Computed values

the reaction H2* → 2 H* on Si-terminated hexagonal MoSi2(10-11) was studied in harmonic transition-state theory on rev-vdW-DF2 (remark: this method missed its lab check on barriers), where its log10(k_f/s⁻¹) at 200 °C equals 3.0, its log10(k_f/s⁻¹) at 300 °C equals 4.1, its log10(k_f/s⁻¹) at 400 °C equals 4.8, its log10(k_rev/s⁻¹) at 300 °C, per site at unit coverages equals 0.4 and its common logarithm of the reaction probability per molecule striking the surface from the gas at 300 °C equals -7.2. the gas-phase reaction TaMe3 → TaMe2 + Me was studied in PBE0-D3(BJ) (remark: a ground state's spin is unsure), where its d(Ta-C) to the leaving ligand in the reactant equals 2.116 angstrom, its Wiberg-Mayer bond order to the leaving group (total) equals 0.96, its relaxed force constant of the bond that breaks equals 214 N/m, its q_Bader(LG), reactant (LG = leaving group) equals -0.51 e and its electronic dissociation energy with fragments kept at their geometries in the reactant equals 358 kJ/mol. Within r2SCAN, interstitial Li in InGaZnO4 [P2/m, no. 10] (cation-ordered cell, lowest-energy image of the migration path) (remark: a rival form or path lies close; not checked against measurements) is found to have a lowest principal value of the elastic dipole tensor for q = +1, E_F = E_VBM (positive = expansive) of 3.0 eV, an elastic dipole tensor, middle principal component, q = +1, E_F at VBM, positive if the defect expands the lattice of 4.8 eV and a maximum principal elastic dipole, charge +1, E_F − E_VBM = 0 (positive for expansion) of 10.2 eV. Within PBEsol ΔSCF on r2SCAN+rVV10 geometries, an N atom (bonded to H, N and C; donating an H bond to O) of intact adsorbed benzotriazole on bare, unpassivated (0001) surface of the α polymorph of Al2O3 (adsorbed at a surface density of 0.73 × 10¹⁴ per cm²) (remark: its lab check passed, but had no case like this) is found to have a binding energy E_b of the nitrogen 1s level with respect to the vacuum level of the surface without adsorbates (calibrated to one measured line) of 405.90 eV. the gas-phase oxidative addition of NH3 to RhCl(PF3) to form RhH(NH2)Cl(PF3) was studied in ωB97X-D3(BJ), where its ΔS‡(298 K, 1 bar) from separated reactants on the triplet surface equals -129.2 J/(mol K) and its ZPE correction to ΔH‡ (triplet surface, relative to separated reactants) equals -7.8 kJ/mol. Within LAK on r2SCAN geometries, an O atom (of a hydroxyl; neighbours Ga at 1.94 Å (which has 5 O), Ga at 2.01 Å (5 O); H at 0.983 Å; 0.98 Å from the defect) at interstitial H (charge +1; as a hydroxyl; nearest metals Ga at 2.4 Å, Ga at 2.5 Å, Zn at 2.8 Å, Zn at 2.9 Å and Zn at 3.3 Å) in amorphous GaZnO_x (Ga/Zn = 2/1) (remark: such values missed their lab check; a learned potential made the glass; includes a lasting rearrangement of the glass; the sign means little, as η is near 1) is found to have a ¹⁷O C_Q of 5.76 MHz and a η (EFG) of 0.96. Within r2SCAN-D4//PBE0-D3(BJ), the gas-phase reaction InMe2(NiPr2) → InMe2(NHiPr) + propene (remark: not checked against measurements) is found to have a heat of reaction at 298 K (ΔH, negative if exothermic) of 65.7 kJ/mol. Within r2SCAN, Mg-Ti co-doped wurtzite GaN with 8.33% Mg and 8.33% Ti on the cation sites ((0001) film, biaxial strain ε = -2%, one quasi-random cation arrangement in a Ga40Mg4Ti4N48 cell) (remark: not checked against measurements) is found to have a piezoelectric coupling coefficient k_t^2 of 0.9 %. bcc Mo asymmetric Σ75 (3 -4 0)/(2 -11 10) GB, 52.2° misorientation, with interstitial F (number 41 of 129 candidate sites, most stable first, ranked by a machine-learned force field, solute areal density 0.67 nm⁻²) was studied in r2SCAN + Landauer transport (remark: this method missed its lab check on pure metals' clean boundaries; it moved off that site as it relaxed), where its excess specific resistance relative to the clean boundary equals 0.036 fΩ m², its RA product equals 0.981 fΩ m², its average probability that an electron coming from the (3 -4 0) grain is reflected equals 54.0 %, its average probability that an electron coming from the (2 -11 10) grain is reflected equals 53.2 % and its Landauer conductance divided by cross-sectional area equals 0.5464 ×10¹⁵ S/m². Within r2SCAN ΔSCF on r2SCAN+rVV10 geometries, a C atom (bonded to 3 H and O) of intact adsorbed MeOH on SiO2 (amorphous, dried, strained and exposed Si, free OH: 1.4/nm²) (adsorbed at a surface density of 0.69 × 10¹⁴ per cm²) (remark: not checked against measurements; one small patch, and a learned potential made the glass; the surface is metastable, as it has a lower form) is found to have a C 1s binding energy shift relative to C bonded to 3 H and O in gas-phase methanol of 1.25 eV, an initial-state part of the C 1s shift (relative to C bonded to 3 H and O in gaseous MeOH) of 2.21 eV and a final-state (screening) part of the C 1s shift (relative to C bonded to 3 H and O in gaseous MeOH) of -0.96 eV. an isolated pair of neutral Co and Re atoms (lowest electronic state found, relative to the separate atoms) was studied in scalar-relativistic LDA (remark: not checked against measurements; lacks spin-orbit coupling, which matters here), where its pair interaction energy at an interatomic distance of 1.6 Å equals 0.276 eV, its pair interaction energy at an interatomic distance of 1.8 Å equals -3.163 eV and its pair interaction energy at an interatomic distance of 2 Å equals -3.752 eV. the bond scission of adsorbed SiH3SiH that gives SiH3* and SiH* on the Si-terminated (111) surface of CoSi2 was studied in harmonic transition-state theory on rev-vdW-DF2 (remark: this method missed its lab check on barriers; an earlier saddle may be higher), where its log10(k_f/s⁻¹) at 200 °C equals 7.8, its log10(k_f/s⁻¹) at 300 °C equals 8.5, its log10(k_f/s⁻¹) at 400 °C equals 9.0 and its log10(k_rev/s⁻¹) at 300 °C, per site at unit coverages equals 3.6.